We ran r²SCAN+rVV10 on a free-standing (101) film of 6 cation layers cut from anatase (I41/amd) TiO2 (2×1 cell, bare, doped with 1 La for Ti and 1 F for O per 39 Å² cell, dopants in the outermost cation layer) (remark: not checked against measurements) and found that its shortest d(La–F) is 2.27 Å and its mean Δ(bond vector) far from dopants is 0.01 Å.